Computed values

Mg23Ga6 (Fm-3m); r²SCAN; small-sphere absorption in water over the 400–700 nm range: 8.8 μm²/μm³; small-sphere absorption in water over the 700–1350 nm range: 2.6 μm²/μm³
Li13In3 (Fd-3m); r²SCAN; small-sphere absorption in water over the 400–700 nm range: 37 μm²/μm³; small-sphere absorption in water over the 700–1350 nm range: 2.6 μm²/μm³
niobium gallium phosphide (Nb$_{5}$GaP$_{2}$) (I4/mcm, tetragonal); r²SCAN; small-sphere absorption in water over the 400–700 nm range: 14 μm²/μm³; small-sphere absorption in water over the 700–1350 nm range: 4.8 μm²/μm³
VS (P-6m2); r²SCAN; small-sphere absorption in water over the 400–700 nm range: 12 μm²/μm³; small-sphere absorption in water over the 700–1350 nm range: 5.5 μm²/μm³
Ca2Ir3PdGe4 (P-4m2); r²SCAN; small-sphere absorption in water over the 400–700 nm range: 26 μm²/μm³; small-sphere absorption in water over the 700–1350 nm range: 4.4 μm²/μm³
Y$_{4}$Bi$_{2}$AsTe (P2/m, monoclinic); r2SCAN+rVV10; small-sphere absorption in water over the 400–700 nm range: 10 μm²/μm³; small-sphere absorption in water over the 700–1350 nm range: 5.5 μm²/μm³
intermetallic La$_{3}$Zn$_{2}$Ga (Cmmm, orthorhombic); r²SCAN; small-sphere absorption in water over the 400–700 nm range: 18 μm²/μm³; small-sphere absorption in water over the 700–1350 nm range: 4.3 μm²/μm³
Mg2TiRh3 (P4/mmm); r²SCAN; small-sphere absorption in water over the 400–700 nm range: 15 μm²/μm³; small-sphere absorption in water over the 700–1350 nm range: 5.5 μm²/μm³
Sc2MnPdC (P4/mmm); r²SCAN; small-sphere absorption in water over the 400–700 nm range: 19 μm²/μm³; small-sphere absorption in water over the 700–1350 nm range: 8.6 μm²/μm³
ordered Mg$_{2.5}$Zn$_{0.5}$RhIn (P4/mbm, tetragonal); r²SCAN; small-sphere absorption in water over the 400–700 nm range: 17 μm²/μm³; small-sphere absorption in water over the 700–1350 nm range: 3.3 μm²/μm³
intermetallic Ni$_{3}$Pt$_{2}$ (I4/mmm, tetragonal); r²SCAN; small-sphere absorption in water over the 400–700 nm range: 14 μm²/μm³; small-sphere absorption in water over the 700–1350 nm range: 2.7 μm²/μm³
intermetallic Hf$_{3}$RuZn$_{2}$ (P4/mmm, tetragonal); r²SCAN; small-sphere absorption in water over the 400–700 nm range: 13 μm²/μm³; small-sphere absorption in water over the 700–1350 nm range: 3.4 μm²/μm³
intermetallic Pd$_{6}$Pt$_{5}$In (Cmmm, orthorhombic); r²SCAN; small-sphere absorption in water over the 400–700 nm range: 15 μm²/μm³; small-sphere absorption in water over the 700–1350 nm range: 2.7 μm²/μm³
Hf5TaRu6 (Immm); r²SCAN; small-sphere absorption in water over the 400–700 nm range: 9.7 μm²/μm³; small-sphere absorption in water over the 700–1350 nm range: 5.4 μm²/μm³
ordered Hf$_{0.5}$Zr$_{1.5}$CS (P3m1, trigonal); r²SCAN; small-sphere absorption in water over the 400–700 nm range: 22 μm²/μm³; small-sphere absorption in water over the 700–1350 nm range: 5.6 μm²/μm³
intermetallic Sr$_{3}$Ag$_{3}$Au$_{2}$ (Cmcm, orthorhombic); r²SCAN; small-sphere absorption in water over the 400–700 nm range: 32 μm²/μm³; small-sphere absorption in water over the 700–1350 nm range: 7.3 μm²/μm³
Au$_{2}$SbF$_{8}$ (C2/m, monoclinic); r2SCAN+rVV10; small-sphere absorption in water over the 400–700 nm range: 9.5 μm²/μm³; small-sphere absorption in water over the 700–1350 nm range: 17 μm²/μm³
CaRh3B2 (P6/mmm); r²SCAN; small-sphere absorption in water over the 400–700 nm range: 18 μm²/μm³; small-sphere absorption in water over the 700–1350 nm range: 5.7 μm²/μm³
manganese iron nickel nitride (MnFe$_{2}$NiN) (P4/mmm, tetragonal); r²SCAN; small-sphere absorption in water over the 400–700 nm range: 13 μm²/μm³; small-sphere absorption in water over the 700–1350 nm range: 6.6 μm²/μm³
ordered Mg$_{2}$In$_{2.5}$Al$_{0.5}$ (P4/m, tetragonal); r²SCAN; small-sphere absorption in water over the 400–700 nm range: 4.6 μm²/μm³; small-sphere absorption in water over the 700–1350 nm range: 1.6 μm²/μm³
La2RuGa (P21/m); r²SCAN; small-sphere absorption in water over the 400–700 nm range: 14 μm²/μm³; small-sphere absorption in water over the 700–1350 nm range: 4.8 μm²/μm³
Rh2InSn2 (Pmmn); r²SCAN; small-sphere absorption in water over the 400–700 nm range: 18 μm²/μm³; small-sphere absorption in water over the 700–1350 nm range: 5.6 μm²/μm³
intermetallic Zr$_{6}$IrIn (R-3, rhombohedral); r²SCAN; small-sphere absorption in water over the 400–700 nm range: 15 μm²/μm³; small-sphere absorption in water over the 700–1350 nm range: 4.2 μm²/μm³
silver selenide (AgSe$_{3}$) (I4/mmm, tetragonal); r²SCAN; small-sphere absorption in water over the 400–700 nm range: 14 μm²/μm³; small-sphere absorption in water over the 700–1350 nm range: 0.74 μm²/μm³
intermetallic Fe$_{4}$Zn$_{5}$ (I4/mmm, tetragonal); r²SCAN; small-sphere absorption in water over the 400–700 nm range: 19 μm²/μm³; small-sphere absorption in water over the 700–1350 nm range: 5.3 μm²/μm³
lanthanum thorium phosphide (La$_{4}$ThP$_{5}$) (I4/m, tetragonal); r2SCAN+rVV10; small-sphere absorption in water over the 400–700 nm range: 9.9 μm²/μm³; small-sphere absorption in water over the 700–1350 nm range: 3.2 μm²/μm³
intermetallic SrScIn$_{2}$ (Pmma, orthorhombic); r²SCAN; small-sphere absorption in water over the 400–700 nm range: 18 μm²/μm³; small-sphere absorption in water over the 700–1350 nm range: 5.7 μm²/μm³
calcium platinum germanide (CaPtGe$_{3}$) (I4mm, tetragonal); r²SCAN; small-sphere absorption in water over the 400–700 nm range: 13 μm²/μm³; small-sphere absorption in water over the 700–1350 nm range: 5.1 μm²/μm³
Y3Ru (Cmcm); r²SCAN; small-sphere absorption in water over the 400–700 nm range: 15 μm²/μm³; small-sphere absorption in water over the 700–1350 nm range: 5.6 μm²/μm³
Pd$_{6}$SnTeS (I4mm, tetragonal); r²SCAN; small-sphere absorption in water over the 400–700 nm range: 22 μm²/μm³; small-sphere absorption in water over the 700–1350 nm range: 4.2 μm²/μm³
calcium iridium platinum nitride (Ca$_{2}$IrPtN) (P4/mmm, tetragonal); r²SCAN; small-sphere absorption in water over the 400–700 nm range: 24 μm²/μm³; small-sphere absorption in water over the 700–1350 nm range: 5.2 μm²/μm³
Ca3Pd2Ag2 (Cmmm); r²SCAN; small-sphere absorption in water over the 400–700 nm range: 34 μm²/μm³; small-sphere absorption in water over the 700–1350 nm range: 7.6 μm²/μm³